Task: estimate the r²SCAN result for rhombohedral Ni8YLi3(0001) [R3m].
Answer: surface energy 1.6 J/m²

Task: estimate the r²SCAN result for monoclinic V47PdN24(001) [Cm].
Answer: surface energy 2.9 J/m²

Task: estimate the r²SCAN result for hexagonal NiLaAs(11-20) [P63/mmc] (no spin).
Answer: surface energy 1.3 J/m²

Task: estimate the PBEsol result for the (102) surface of Mg3In2Ge3 [Pnma].
Answer: surface energy 0.6 J/m²

Task: estimate the r2SCAN+rVV10 result for monoclinic Y6CN2(20-1) [C2/m].
Answer: surface energy 1.1 J/m²

Task: estimate the r²SCAN result for triclinic Ti6BaO13(21-1) [P-1].
Answer: surface energy 0.9 J/m²

Task: estimate the r²SCAN result for orthorhombic ZnPd2Zr(121) [Pmmn].
Answer: surface energy 1.6 J/m²

Task: estimate the r2SCAN+rVV10 result for orthorhombic ZnCu2Y2(001) [Immm].
Answer: surface energy 1.4 J/m²